We ran HSE06 hybrid DFT on Ru on Mo's site in 2H-MoTe2 (P63/mmc) and found that its distance from the Ru atom to its nearest neighbour, Te (charge +1) is 2.60 Å, its displacement of the Ru atom from the lattice site (charge +1) is 0.22 Å, its distance from the Ru atom to its nearest neighbour, Te (charge 0) is 2.57 Å, its displacement of the Ru atom from the lattice site (charge 0) is 0.34 Å, its distance from the Ru atom to its nearest neighbour, Te (charge -1) is 2.58 Å and its displacement of the Ru atom from the lattice site (charge -1) is 0.36 Å.

We ran r²SCAN+rVV10 on the Ru interstitial in trigonal tellurium (P3_121, trigonal) and found that its distance from the Ru atom to its nearest neighbour, Te (charge +2) is 2.54 Å, its distance from the Ru atom to its nearest neighbour, Te (charge +1) is 2.53 Å and its distance from the Ru atom to its nearest neighbour, Te (charge -1) is 2.50 Å.

We ran HSE06 hybrid DFT on substitutional Ru on the Sb site in tellurantimony (antimony(III) telluride) and found that its distance from the Ru atom to its nearest neighbour, Te (charge -1) is 2.67 Å and its displacement of the Ru atom from the lattice site (charge -1) is 0.30 Å.